First-principles data

| Compound | Symmetry | System | Functional | Remark | Result |
|---|---|---|---|---|---|
| Ga2BP3 | #119 | - | PET-OMat-S (machine-learned potential) | - | lowest zone-centre optic mode frequency (negative when imaginary) 97.15 cm^-1 |
| HfSc2Mg | #123 | - | MACE-MPA-0 (machine-learned potential) | - | Hill shear modulus 34.94 GPa; Young's modulus (Voigt–Reuss–Hill average) 86.65 GPa; c11 130.3 GPa; c12 10.16 GPa; c13 44.82 GPa; c33 58.08 GPa |
| AgZn2Lu3Li3 | #189 | - | SevenNet-l3i5 (machine-learned potential) | - | Hill shear modulus 16.34 GPa; Young's modulus (Voigt–Reuss–Hill average) 44.48 GPa; c11 69.36 GPa; c12 39.33 GPa; c13 49.14 GPa; c33 68.89 GPa |
| PdMnHg | #129 | - | SevenNet-l3i5 (machine-learned potential) | not the ground state; doubtful: it relaxed to a cell whose proportions differ from the given one's by over 8% | B_0 181 GPa |
| PdMgF6 | #225 | - | PBEsol | - | B_0 79 GPa |
| chalcopyrite CuBS2 | - | +2% equibiaxial strain in (110) | r2SCAN | - | lowest zone-centre optic mode frequency (negative when imaginary) 97.97 cm^-1; mean electronic dielectric constant ε_∞ 7.766; directionally averaged long-wavelength refractive index 2.787 |
| ordered Mg0.25Zn0.75Se0.75Te0.25 | #8 | - | PBEsol+D3 | - | V/N 24.6 Å3/atom |
| CuZnHf4 | #123 | - | r2SCAN | - | e-ph resistivity at 300 K (I ∥ ab) 36.00 micro-ohm cm; ρ_ph(300 K) along c 69.78 micro-ohm cm; dimensionless electron–phonon coupling λ_el-ph 0.408; electronic MFP λ_e (T = 300 K) 4.460 nm |
| ZrVN2 | Pmma | - | WC | doubtful: it includes the strain energy of another functional's geometry | formation energy per atom -1.37 eV per atom |
| SnGaZn2Ba | #42 | - | r2SCAN | - | electronic density of states near the Fermi level (within about 0.4 eV) 0.322 states/eV per atom; maximum phonon frequency at Γ (simulation cell) 178.8 cm^-1 |
| Cd2Hg2ZnSe5 | Cm | +1.5% biaxial strain in the (001) plane, other dimensions held | Stillinger-Weber (force field) | - | lowest zone-centre optic mode frequency (negative when imaginary) 52.86 cm^-1 |
| SnKF3 | #11 | - | rev-vdW-DF2 | doubtful | hole effective mass (harmonic mean over directions) 2.534 m0 |
| Mg2RuPtCu4 | I4/mmm | - | WC | - | electronic density of states near the Fermi level (within about 0.2 eV) 0.596 states/eV per atom; highest spin moment of any atom 0.000 Bohr magnetons |
| CaSF | #12 | - | LDA | - | theoretical energy band gap 1.78 eV |
| GeSb2Se2Te2 | #166 | - | r²SCAN+SOC | - | formation energy per atom 0.01 eV per atom |
| PtZr3 | #223 | with the lattice vectors of Ti3Pt | MS2 | - | electronic density of states near the Fermi level (within about 0.2 eV) 0.932 states/eV per atom |